Computed values

Na2LaO6I (R-3), +1% biaxial strain in the (11-20) plane | PBEsol | static k value: 19.5
BaCuZnIn (R3m) | PBEsol | formation energy from the elements: -0.18 eV/atom
WMo2S5Te (Cm) | r2SCAN+D3(BJ) | calculated Eg: 0.97 eV
NbIrZn (P-62m) | PBEsol | stiffness matrix element C33: 325.0 GPa | stiffness matrix element C44: 60.06 GPa | Hill-averaged Poisson ratio: 0.342 | vL (polycrystal): 5.070 km/s | vt (polycrystal): 2.482 km/s | θD from elastic constants: 336.8 K
CsInI2 (C2/c) | PBEsol | average electronic part of the relative permittivity: 4.269 | n∞ (orientational average): 2.066
V2Al3 (C2/m), +2% uniaxial strain along [001] | PBEsol (remark: without LO-TO splitting) | ω_max(Γ): 363 cm^-1
Sr4SiGeO8 (F222) | r2SCAN+D3(BJ)-ATM | Γ-point frequency of the computational cell's topmost phonon branch: 888.4 cm^-1 | mixing energy relative to Sr2GeO4 and Sr2SiO4 in the Fddd structure: 3.532 meV atom⁻¹
Ga3Al3B2P8 (R3m) | HLE17 | calculated Eg: 1.19 eV